amorphous HfO2 with 6.7 F per nm², reaction Hf(NMe2)4 → Hf(NMe2)3* + NMe2* (Hf(NMe2)4 = tetrakis(dimethylamido)hafnium), 1.19 nm² cell, gas at 10 Pa; transition-state theory on ωB97M-V//r²SCAN+rVV10 (remark: r2SCAN+rVV10 missed its lab check on sticking probabilities; a lower path may exist; one patch of a glass that a learned potential made; the saddle may be that of another motion; the slab has a lower form); activation energy of the reaction from the adsorbed state, from the local Arrhenius slope at 250 °C: 1.46 eV; log10 k_fwd (k_fwd in s⁻¹, adsorbed reactant) at 250 °C: 1.3; log10 kr (reverse reaction, kr in s⁻¹) at 250 °C: -1.1; log₁₀ of the forward reaction rate per surface site (s⁻¹) at 250 °C, back reaction ignored: 1.3
methylated amorphous SiO2 with 2.8 × 10¹⁴ Si-CH3/cm² and 1.4 × 10¹⁴ OH/cm² (SiOCH model), reaction O-H* + Ir(MeCp)(chd) → O-Ir(MeCp)(chd·H)* (Ir(MeCp)(chd) = (1,3-cyclohexadiene)(methylcyclopentadienyl)iridium), 1.45 nm² cell, gas at 10 Pa; transition-state theory on optB88-vdW//r²SCAN+rVV10 (remark: r2SCAN+rVV10 missed its lab check on sticking probabilities; one patch of a glass that a learned potential made; the slab may have a lower form); activation energy of the reaction from the adsorbed state, from the local Arrhenius slope at 250 °C: 1.23 eV; log10 k_fwd (k_fwd in s⁻¹, adsorbed reactant) at 250 °C: -0.5; log10 kr (reverse reaction, kr in s⁻¹) at 250 °C: 2.8; log₁₀ of the forward reaction rate per surface site (s⁻¹) at 250 °C, back reaction ignored: -5.9
bare copper(111), reaction [C2H3O2]* + CoCp(CO)2 → [C2H3O2]Co(C5H5)(CO)* + CO (CoCp(CO)2 = dicarbonyl(cyclopentadienyl)cobalt) at a full inhibitor layer of acetic acid (bound by AcOH → C2H3O2* + ½ H2; 6.7 per nm²), less one molecule per cell,, 1.48 nm² cell, gas at 10 Pa; transition-state theory on rev-vdW-DF2//r²SCAN+rVV10 (remark: not checked against measurements; its electronic state is in doubt; with estimated vibrations); activation energy of the reaction from the adsorbed state, from the local Arrhenius slope at 250 °C: 1.88 eV; log10 k_fwd (k_fwd in s⁻¹, adsorbed reactant) at 250 °C: -5.5; log10 kr (reverse reaction, kr in s⁻¹) at 250 °C: 10.6; base-10 logarithm of the reactive sticking coefficient, 250 °C: -18.5